Computed values

crystal & space group & system & theory & remark & result & experimental value \\
\hline
MnAl2Si & P42/mnm, No. 136 & gap: own, wavelength: 365, period: 100, width: 30, height: 75 & Meep, on r²SCAN & - & WGP extinction ratio at 365 nm 21.9 dB; wire-grid polarizer transmittance at 365 nm 78 % & - \\
antiperovskite Ca3BiN & Pm-3m & - & HSE06 & - & magnetization M 0.00 μ_B/atom & - \\
Sr2Zr7O16 & R-3, No. 148 & - & PBE0 & - & theoretical electronic band gap 6.50 eV & - \\
Co6Si2B & P-62m, No. 189 & - & r²SCAN+DMFT at 600 K with a fixed double counting & with mostly assumed scattering & paramagnetic DMFT electronic thermal conductivity at 600 K 22.0 W/m·K & - \\
Zn3Sn2O7 & Cmc21, No. 36 & - & r2SCAN & - & ρ 6.82 g/cm³; decomposition energy ΔEd (compound minus competing phases) 55 meV/atom; energy of cohesion 4.27 eV/atom & - \\
BaDy2NiO5 & Immm & - & r²SCAN+U & 4f levels left out & theoretical electronic band gap 2.69 eV & - \\
Mn3WO6 & R-3, No. 148 & - & r²SCAN+U+rVV10 & - & theoretical electronic band gap 2.11 eV & - \\
In3PTe3 & Cc, No. 9 & - & r2SCAN & - & cell volume per atom 33.1 Å3/atom & - \\
LaRuSi3 & I4mm, No. 107 & gap: HSE06, wavelength: 365, period: 100, width: 30, height: 150 & PBEsol, with independent particles & - & refractive index n of the film at 365 nm 2.68; film extinction coefficient at 365 nm 2.41 & - \\
zinc-blende CdS & F-43m & (110) surface & r²SCAN+rVV10 & - & E_vac − E_VBM 6.27 eV & CdS (phase not stated): ionisation energy 6.7 eV (single crystal, (110) face, 1x1 surface) \\
Y4HfN4 & I4/m, No. 87 & - & the bands' velocities (r²SCAN, with PBEsol's spin-orbit correction) & - & Drude plasma frequency from r2SCAN, SOC-corrected where applicable 3.42 eV & - \\
Cd2SnGeP4 & I-4 & - & a model fitted to full electron-phonon transport (PBEsol, on bands fitted to HSE06's) & - & maximum n-type power factor (direction-averaged, from a model fitted to full matrix elements) 16 μW/(cm K²) & - \\